Computed values

1. In2GaAlP4 [Pm]: GGA-PBE atomic volume 23.5 Å3/atom
2. Ir₃Pd [Pm-3m], with the lattice vectors of Ni₃Pd: r²SCAN (remark: doubtful) mean Fermi velocity ⟨v_F⟩ 4.927 10⁵ m/s
3. K₂PtC₂ [P-3m1], +4.5% (11-20) biaxial strain, out-of-plane dimension fixed: PET-OMat-S (machine-learned potential) ΔE vs. the undeformed cell 52.36 meV per atom, mean biaxial stress (tension positive) 6.626 GPa
4. TaRu₂Ag [Fm-3m], at 20 GPa: GGA-PBE electronic DOS in a window of about ±0.2 eV centered on the Fermi energy 1.247 states/eV per atom, mean Fermi velocity ⟨v_F⟩ 3.191 10⁵ m/s